Experiment gives unstrained HfO2 (monoclinic, P21/c) a thermal conductivity of 1.67 W/(m K) (311 K).
Q: What does r²SCAN give for monoclinic HfO2 ([001] axis strained uniaxially by +1%)?
A: The frequency of the lowest Γ-point optical mode (negative values denote imaginary frequencies) is 108.4 cm⁻¹, the average lattice thermal conductivity at 300 K is 11.91 W/m·K and the Tr(κ_L)/3 at 300 K with zero isotopic mass variance is 11.95 W/m·K.